Calculated properties

r2SCAN gives NiIr₅ (space group Cm) a bulk modulus of 336 GPa.